Computed values

compound  space group  case  method  AMSET electron mobility along the second-best axis at room temperature [cm²/Vs]  ratio of POP to total scattering rate for electrons in the pristine crystal at room temperature [%]  inverse electron lifetime due to polar phonons in the impurity-free crystal at room temperature [per ps]  electron mobility at n = 10¹⁹ cm⁻³ and 300 K (AMSET) [cm²/Vs]  n-type electrical conductivity from AMSET at a carrier density of 10¹⁹ cm⁻³ and T = 300 K [S/cm]  peak n-type ZT at room temperature with an assumed lattice thermal conductivity
KLiO  Cmce  temperature: 300, carriers: electrons, doping: 19  r²SCAN  20  95  162.6  36  58  0.07